We ran the study of doping limits (r²SCAN, against HSE06's band edges) on the yttrium indium selenide Y3InSe6 in Pnnm and found that its p-type dopability limit above the valence band edge is -0.16 eV and its n-type Fermi-level pinning position below the conduction band edge is 0.14 eV.